Crystal	Symmetry	System	Functional	Remark	Result
TS of the protolysis SiCl(CH₃)₃(g) + HI(g) → SiI(CH₃)₃(g) + HCl(g)	-	singlet PES	ωB97X-D3(BJ)	-	Si-Cl distance (breaking bond) 2.58 Å; Si-Cl Mayer bond order (breaking bond) 0.45; H-I distance (breaking bond) 2.09 Å; H-I Mayer bond order (breaking bond) 0.28; Si-I distance (forming bond) 2.93 Å; Si-I Mayer bond order (forming bond) 0.54
single Si atom adsorbed on monolayer 1T-HfS₂	-	-	rev-vdW-DF2	the same calculation in r2SCAN+rVV10 missed its lab check on barriers	hopping diffusion barrier in the easiest direction 0.513 eV
an isolated pair of neutral Se and Re atoms	-	lowest electronic state found, classical scattering by the repulsive part of the potential, by centre-of-mass energy	scalar-relativistic r2SCAN	not checked against measurements	momentum-transfer cross section (at 100 eV) 4.77 Å²; momentum-transfer cross section (at 300 eV) 3.09 Å²; momentum-transfer cross section (at 1000 eV) 1.74 Å²; momentum-transfer cross section (at 3000 eV) 0.975 Å²
Au_6 on clean MgO(100)	-	most stable structure located, not reacted with the substrate	r2SCAN+rVV10	this method missed its lab check; a larger cell may hold a lower, longer shape; the program warned about an electronic state	energy to detach one atom as an isolated adatom 2.20 eV
COH adsorbed on Al-terminated Al3Ti(110)	-	-	rev-vdW-DF2	-	shortest bond from adsorbate C to surface Al 2.04 Å; shortest bond from adsorbate C to surface Ti 2.06 Å; C-O bond length within the adsorbate 1.38 Å; O-H bond length within the adsorbate 0.99 Å
SiOCH model surface of methylated a-SiO₂ (2.8 Si-CH₃/nm², 1.4 OH/nm²)	-	HfCl4 adsorbed on a full inhibitor layer of butylphosphonic acid (bound by BuPO3H2 + OH* → PC4H10O3* + H2O; 0.7 per nm²), A = 1.45 nm² per cell	r2SCAN+rVV10	one patch of a glass that a learned potential made; the slab may have a lower form	shortest distance from the molecule's Cl to an inhibitor's H 2.02 Å; shortest distance from the molecule's Hf to the surface's O 2.46 Å; shortest distance from the molecule's Hf to an inhibitor's O 2.16 Å; height of the precursor's Hf above the undisturbed layer's top heavy atom 0.2 Å; net Bader charge of the adsorbed molecule -0.07 e
amorphous oxide with a metal composition of In:Ga:Zn = 3:2:1	-	Ga atom (bonded to 4 O; 3.93 Å from the defect) (the higher in coupling of 2 such) at an O vacancy holding one H (charge +1; as H on metal; the missing O was bonded to 3 In and 1 Ga; nearest metals Ga at 2.1 Å, In at 2.2 Å, In at 2.3 Å, In at 2.6 Å and Zn at 3.6 Å)	HSE06 on r2SCAN geometries	such values missed their lab check; a learned potential made the glass	quadrupole coupling C_Q of ⁷¹Ga 29.5 MHz
MeSO3H adsorbed on hydroxylated monoclinic HfO2(-111), with 2.3 terminal OH and 2.3 bridging OH per nm²	-	coverage 0.76 per nm², reacted: split into CH3SO3 (on Hf) and H (on O), 1 O-H bond opened	ωB97M-V//r2SCAN+rVV10	not checked against measurements; other products may be lower	reactive adsorption energy from the gas (negative if exothermic) -2.72 eV
bare Ru(0001)	-	reaction Ru(tmm)(CO)3 → C7H5O3Ru* + H* (by C-H scission; Ru(tmm)(CO)3 = tricarbonyl(trimethylenemethane)ruthenium) at a full inhibitor layer of butylphosphonic acid (bound by BuPO3H2 → PC4H10O3* + ½ H2; 5.7 per nm²), 1.57 nm² cell, gas at 10 Pa	transition-state theory on optB88-vdW//r2SCAN+rVV10	not checked against measurements; a surface atom is drawn up, over an unknown barrier; from a constrained structure, not a true saddle; its electronic state is in doubt; the final products' energy is unknown; the reference layer relaxed to a lower form; with estimated vibrations	log10 of the net rate per site in s⁻¹, ignoring competing reactions (150 °C) -89.8; log10 of the net rate per site in s⁻¹, ignoring competing reactions (250 °C) -72.9; log10 of the net rate per site in s⁻¹, ignoring competing reactions (350 °C) -61.4
wurtzite-type Al₀.₆₇Sc₀.₃₃N(0001) capacitor with Ti-terminated TiN(111) electrodes at zero bias	-	8 cation planes thick, ordered alloy with zigzag chains of the rarer cation, rock-salt TiN strained to fit the film, abrupt single-domain model, with 1 N added for each outermost cation at its top interface	r2SCAN+rVV10	not checked against measurements; the electrode is strained by up to 5.6%; an electrode reconstructed	difference between the polarities in the two interfaces' mean electron barrier (polarized up minus down) -0.51 eV; energy difference between the polarities (polarized up minus down) -2.74 J/m²; voltage on the top electrode that makes both polarities equally stable (to first order) 1.24 V
reaction AlH(Cp)* → Al(Cp)* + H* on Al-terminated Al3Ta(110)	-	-	rev-vdW-DF2	the saddle is mainly another motion than the bond's breaking	Al-H distance in the transition state (breaking bond) 2.67 Å; magnitude of the transition state's imaginary frequency (rigid slab) 267 cm-1; net Bader charge on the adsorbate in the transition state -0.52 e; zero-point correction to the forward barrier -0.03 eV
3C-SiC	F4̄3m	H interstitial defect neighboring a Si vacancy, 3C stacking, S = 1 center with charge -1, roughly C_3v-symmetric	PBEsol on HSE06 geometries	-	net spin on all the C atoms 1.81 electrons; net spin on all the H atoms 0.04 electrons; net spin on all the Si atoms 0.15 electrons
hydroxylated monoclinic ZrO2(-111), with 4.5 bridging OH per nm²	-	etch step *Zr + *OH + HI(g) → *Zr-I + H2O(g) (HI turning OH into H2O), 1.33 nm² cell	r2SCAN+rVV10	not checked against measurements	adsorption energy before reaction (negative if bound) -0.48 eV; reaction energy (from the separated reactants to the separated products) -0.75 eV; reaction energy (from the separated reactants to the adsorbed products, before desorption) -1.64 eV; desorption energy of the gaseous product 0.89 eV
gaseous AsH2(vinyl)	-	name: vinylarsine	PBE0-D3(BJ)//ωB97X-D3(BJ)	not checked against measurements	vertical ionization energy 9.65 eV; adiabatic ionization energy 8.70 eV
α-GeSe	Pnma	interstitial Ti	HSE06	this charge state isn't settled	distance from the Ti atom to its nearest neighbour, Se (charge +3) 2.53 Å; distance from the Ti atom to its nearest neighbour, Se (charge +2) 2.46 Å; distance from the Ti atom to its nearest neighbour, Ge (charge 0) 2.59 Å
a-InGaZnO₄ (low density, 4.75 g/cc)	-	Zn atom (bonded to 4 O; 3.58 Å from the defect) (the higher in coupling of 2 such) at interstitial H (charge -1; as H on metal; nearest metals Ga at 1.7 Å, In at 2.0 Å, In at 2.4 Å, In at 3.2 Å and Ga at 3.4 Å)	HSE06 on r2SCAN geometries	such values missed their lab check; a learned potential made the glass; usually not the lowest form at this charge	quadrupole coupling C_Q of ⁶⁷Zn 23.7 MHz